PBEsol on HSE06 geometries predicts that La on Zr's site next to Si on Zr's site in monoclinic ZrO2 (P21/c) (charge 0, spin 1/2, about C1 symmetry, nucleus: Zr with 7 O at 2.06 to 2.28 Å, 2.19 Å from the atom with the most spin) (remark: a lower, rearranged state exists; the isotropic part lacks core polarization) has a ⁹¹Zr anisotropic hyperfine coupling constant b (A∥ = a + 2b) of -1.49 MHz.